We ran OFR2 on LaPd2Ag3 (space group P6/mmm) and found that its atomic volume is 19 Å3/atom.